Formula	Space group	Functional	Result
FeCl2F2	Cmmm	r2SCAN+U+rVV10	principal EFG component Vzz at the Fe site -2.71 ×10²¹ V/m²; asymmetry parameter η of the Fe EFG tensor 0.26; principal EFG component Vzz at the Cl site 23.0 ×10²¹ V/m²; asymmetry parameter η of the Cl EFG tensor 0.81; Cl quadrupolar coupling constant CQ (absolute value) 45.5 MHz; highest zero-field quadrupole resonance frequency of the Cl nuclei 25.1 MHz
rhombohedral RbAg2Zn2Br7	No. 155	r2SCAN+rVV10 shifted to the HSE06 gap	refractive index extrapolated to infinite wavelength 1.66; optical permittivity ε_opt 2.75; 589 nm refractive index 1.69; Δn (long-wavelength limit) 0.077; 589 nm birefringence 0.089; reciprocal dispersive power 25
monoclinic Am2Ti3O8	No. 12	r2SCAN+U	density of states at the Fermi level with spin-orbit coupling 0.52 per eV per atom
rhombohedral HfNb2Zn6	No. 166	r²SCAN	ε2 at 0.5 eV excluding the intraband (Drude) term 44; ε2 at 0.75 eV excluding the intraband (Drude) term 35; ε2 at 1 eV excluding the intraband (Drude) term 27; ε2 at 1.25 eV excluding the intraband (Drude) term 22; ε2 at 1.5 eV excluding the intraband (Drude) term 24; ε2 at 2 eV excluding the intraband (Drude) term 22